{"compound": "ScMn3Pb2", "space_group": "P-3m1, No. 164", "method": "MACE-MPA-0 (machine-learned potential)", "remark": "not the ground state; doubtful: the cell and its end members may not have kept one structure", "energy of mixing from Sc2Pb and Mn2Pb in the P63/mmc structure [meV/atom]": -72.79}
{"compound": "ScMnPb", "space_group": "P63/mmc, No. 194", "method": "DFT (LDA)", "remark": "doubtful: it includes the strain energy of another functional's geometry", "energy of mixing from Sc2Pb and Mn2Pb in the P63/mmc structure [meV/atom]": -139.1}